optB88-vdW predicts that the (10-10) surface of Mg3Y3CuSi2 (P-62m) (18.5 Å film) (remark: doubtful: it includes the strain energy of another functional's geometry) has a surface energy σ of 1.37 J m-2.
HSE06+D3(BJ) predicts that a Lu substitutional on Sn in 4H-SnS2 (P63mc, hexagonal) (on 1 of 8 sublattice sites) has an energy of substitution of -2.23 eV.
r2SCAN+SOC gives a P substitutional on C (next to 6 Ta) in Nb3Ta2C2N3 (P3m1, trigonal) (on 1 of 8 sublattice sites) an energy of substitution of 0.67 eV.
SevenNet-l3i5 (machine-learned potential) predicts that Y substituting for Mg in chalcopyrite MgSiAs2 (I-42d) (1 in 16) has an energy of substitution of -0.55 eV.